Ba_{Ca} in calcium titanium oxide CaTi2O4 [Cmcm] (sublattice concentration 1/6) was studied in r²SCAN (remark: doubtful), where its substitution energy E_sub equals 2.04 eV.
Within r²SCAN, Br substituting for O (2-fold site) in ZnMoO4 [P2/c] (1 in 16) (remark: doubtful: it relaxed to a cell whose proportions differ from the given one's by over 8%) is found to have a substitution energy E_sub of 2.88 eV.
Within MACE-MPA-0 (machine-learned potential), Sr substituting for La in Ba2LaTaO6 [R-3] (1 in 4) is found to have a substitution energy E_sub of 2.37 eV.
Within PBEsol, Cd_{Zn} (next to 6 Ag and 4 Zn) in Sr-Ag-Zn compound SrAg7Zn5 [C2] (sublattice concentration 1/10) is found to have a substitution energy E_sub of 0.06 eV.
Within PBEsol, Fe_{Cu} in strontium copper oxide SrCu2O2 [I4_1/amd] (sublattice concentration 1/12) is found to have a substitution energy E_sub of 0.71 eV.
Within HSE06, Pb_{In} in indium selenide In2Se [P6_3/mmc] (sublattice concentration 1/16) is found to have a substitution energy E_sub of 0.51 eV.
Bi_{Sb} in gold indium tin antimonide Au2In2SnSb [P-4m2] (sublattice concentration 1/4) was studied in OFR2 (remark: doubtful: it includes the strain energy of another functional's geometry), where its substitution energy E_sub equals 0.00 eV.
Li_{Pd} (site 2 of 4) in Mg-Hf-Pd compound MgHf2Pd9 [P4/mmm] (sublattice concentration 1/18) was studied in r²SCAN, where its substitution energy E_sub equals 0.54 eV.
Within SOGGA, P_{Cu} in calcium copper oxide Ca2CuO3 [Immm] (sublattice concentration 1/5) (remark: doubtful: it includes the strain energy of another functional's geometry) is found to have a substitution energy E_sub of -1.80 eV.
Sb substituting for Bi in Cu2BiInSe4 [I-42m] (1 in 4) was studied in MACE-MPA-0 (machine-learned potential), where its substitution energy E_sub equals 0.37 eV.
Within r2SCAN+SOC, Sn_{Si} in nickel silicide NiSi [Pmmn] (sublattice concentration 1/16) (remark: doubtful: it includes the strain energy of another functional's geometry) is found to have a substitution energy E_sub of 1.88 eV.
Se substituting for S (next to 5 Cd and 1 Sn) in Cd3SnS4 [P4/mmm] (1 in 16) was studied in PBEsol, where its substitution energy E_sub equals 0.16 eV.
Within PET-OMAD-S (machine-learned potential), Hf_{Lu} in Lu-Au-Al compound LuAuAl [P31m] (sublattice concentration 1/9) is found to have a substitution energy E_sub of 0.66 eV.
Te_{As} (site 1 of 3) in strontium platinum arsenide SrPt4As6 [C2/c] (sublattice concentration 1/24) was studied in r2SCAN+SOC (remark: doubtful: it includes the strain energy of another functional's geometry), where its substitution energy E_sub equals 0.90 eV.
Within r2SCAN+SOC, As_{Pt} in Pt-Al compound Pt2Al3 [P-3m1] (sublattice concentration 1/18) (remark: doubtful: it includes the strain energy of another functional's geometry) is found to have a substitution energy E_sub of 3.54 eV.
A substitutional vanadium impurity at the Ta site in Ta-Mn-Ga compound TaMn2Ga [P4/mmm] (sublattice concentration 1/8) was studied in r²SCAN (remark: doubtful), where its substitution energy E_sub equals -0.37 eV.